Formula & Symmetry & System & Theory & Result \\
\hline
Cs4Pb2Cl4IBr3 & Amm2 & - & LAK & hole mass (harmonic mean over directions) 0.522 m_e \\
TiSb4 & Cmmm & - & PBEsol & formation energy -0.11 eV per atom \\
Pt2Au & P-3m1 & (0001) surface, 13.9 Å film & PET-OMat-S (machine-learned potential) & surface energy 1.33 J/m² \\
ordered In$_{0.5}$Ga$_{0.5}$Se & R3m & cadmium replacing gallium (site 1 of 2), 1 out of 8 & r2SCAN+D3(BJ) & substitution energy 0.91 eV \\